Computed values

1. Cd4ZnHgSe5Te (Cm), ε_[001] = -3%, uniaxial: PET-OMat-S (machine-learned potential) average volume per atom 29.7 Å3/atom